First-principles data

At the BEEF-vdW level, Ga_Fe in Co2FeSi (space group Fm-3m) (on 1 of 8 sublattice sites) (remark: doubtful: it includes the strain energy of another functional's geometry) shows a substitution energy of 0.10 eV.